Calculated properties

| formula | case | method | remark | result |
|---|---|---|---|---|
| a-HfO2/a-In2O3 stack | In atom (bonded to 6 O at 2.12 to 2.23 Å; 3.8 Å from the defect's centre; 2.1 Å into the amorphous In2O3 from the interface) at an In vacancy with added 3 H (charge 0; 3.4 Å into the amorphous In2O3 from the interface) in a stack | PBEsol ΔSCF on HSE06 geometries | atoms' shifts narrowly missed their lab check; one small model of the interface; includes a wider rearrangement of the stack | In 3d binding energy shift relative to the average inside the defect-free amorphous In2O3 -0.22 eV; initial-state part of ΔE_B(In 3d) w.r.t. the mean E_B of interior sites in amorphous In2O3 with the defect absent -0.28 eV; In 3d final-state shift, referenced to the mean peak position in the interior of the pristine amorphous In2O3 0.06 eV |
| reaction Ru(chd)(CO)3* → Ru(chd)(CO)2* + CO* on Al-terminated RuAl(100) precovered with 1.9 CH3CH(CH2)CH3 per nm² | 1.61 nm² cell, chd: 1,3-cyclohexadiene | harmonic transition-state theory on RPBE//rev-vdW-DF2 | any barrier to entering the layer is left out; DFT didn't follow the whole path; may be too fast, as any rise to the separated fragments isn't counted | log₁₀ of the reaction probability per gas-surface collision at 300 °C, without blocking by the layer -18.0 |